Simulation summary

Calculations on w-GaN:B with B at 8.33% of cation sites ((0001)-oriented film at +2% biaxial strain, single Ga₄₄B₄N₄₈ special quasirandom structure) with r2SCAN (remark: the same calculation in r2SCAN+rVV10 missed its lab check) yield an optical permittivity perpendicular to c of 5.55 and an optical permittivity along c of 5.55.
Calculations on an O atom (in C3H8AlO2; bonded to C and Al, and to Ga of the surface) of the adsorbed product of the step O-AlMe(OiPr)* + H2O → O-Al(OH)(OiPr)* + CH4 (earlier: AlMe2(OiPr) monomer binds at O-H and loses Me as CH4) on am-InGaZnO₄ with a surface OH concentration of 6.9 per nm² (adsorbate coverage of 0.86 per nm²) with PBEsol ΔSCF on r²SCAN+rVV10 geometries (remark: not checked against measurements; one small patch, and a learned potential made the glass; the surface is metastable, as it has a lower form; the product may have lower forms) yield a core-level O 1s binding-energy shift (relative to O bonded to C and Al in gaseous AlMe2(OiPr)) of 0.20 eV.